According to r2SCAN, La2NiS [Cmcm] has an electrons per atom (filled shells, S 3p) of 4.5 and a band centre from the Fermi level (filled shells, S 3p) of -4.62 eV. At the r2SCAN level, Ti2NbAuN [P4/mmm] shows an interband ε2 (0.5 eV) of 50, an interband ε2 (0.75 eV) of 46, an interband ε2 (1 eV) of 39, an interband ε2 (1.25 eV) of 29, an interband ε2 (1.5 eV) of 27 and an interband ε2 (2 eV) of 27. At the r2SCAN level, orthorhombic nickel copper boride Ni6CuB2 [Immm, #71] shows a unscreened plasma energy of free electrons of 3.06 eV, a least unscreened plasma energy over polarisations of 2.55 eV, a lowest plasmon of 16.37 eV, a plasmonic quality −ε1/ε2 at 633 nm of 0.39, a sunlight absorbed by an opaque piece of 34 % and a daylight through a 10 nm film of 22 %. According to r2SCAN, LaPdPt2 [P4/mmm] has a width of hyperbolic range of 0.03 eV and a mean interband ε2 from 800 to 2500 nm of 3.8. At the r2SCAN level, the Mössbauer signal from 193Ir nuclei in tetragonal scandium iridium germanide ScIr4Ge2 [P42/mnm, #136] shows an isomer shift against Ir metal (Ir) of -0.45 mm/s. At the r2SCAN level, hexagonal HoRhIn intermetallic [P-62m, #189] shows a field gradient Vzz (In) of -2.62 ×10²¹ V/m², a field gradient's asymmetry (In) of 0.26, a quadrupole coupling size (In) of 48.8 MHz and a highest NQR line (In) of 8.09 MHz. According to r2SCAN, orthorhombic calcium gold silicide CaAu2Si [Cmcm, #63] has a formation energy of -0.58 eV per atom. According to r2SCAN, monoclinic Ca3Pd4Sn2 intermetallic [C2/m, #12] has a mean Bader basin volume (Ca) of 14.7 Å³, a mean Bader basin volume (Pd) of 26.0 Å³ and a mean Bader basin volume (Sn) of 28.0 Å³. According to r2SCAN+rVV10, Ba6Sb2I3Br [C2/m] has an electrons per atom (filled shells, Ba 5p) of 6.0, a band centre from the Fermi level (filled shells, Ba 5p) of -14.90 eV, an electrons per atom (filled shells, Sb 5s) of 1.8, a band centre from the Fermi level (filled shells, Sb 5s) of -8.82 eV, an electrons per atom (filled shells, Sb 5p) of 5.0 and a band centre from the Fermi level (filled shells, Sb 5p) of -2.03 eV. At the r2SCAN level, Sr3In2Sn9 [Immm] shows a reflectance (450 nm) of 67 %, a reflectance (550 nm) of 68 %, a reflectance (633 nm) of 67 % and a reflectance (650 nm) of 68 %. According to r2SCAN+U shifted to the HSE06 gap, tetragonal gallium molybdenum oxide GaMoO4 [I41md, #109] has a refractive index at long wavelengths of 2.42, an electronic permittivity of 5.86, a refractive index at 589 nm of 2.60, a birefringence at long wavelengths of 0.041, a birefringence at 589 nm of 0.083 and an onset of direct absorption at 1 per μm of 2.48 eV. At the r2SCAN+rVV10 level, monoclinic rubidium lanthanum actinium sulfide Rb3LaAc2S6 [C2/m, #12] shows a field gradient Vzz (La) of 6.19 ×10²¹ V/m², a field gradient's asymmetry (La) of 0.12, a quadrupole coupling size (La) of 30.8 MHz, a highest NQR line (La) of 6.60 MHz, a field gradient Vzz (Ac) of 15.2 ×10²¹ V/m² and a field gradient's asymmetry (Ac) of 0.13.